[r²SCAN] cubic AlHfIrV [F-43m]: effective density of valence states at 300 K = 1.1e+19 per cm³, distance to the next valence band of its spin = 0.00 eV, distance to the valence top of the other spin = 0.58 eV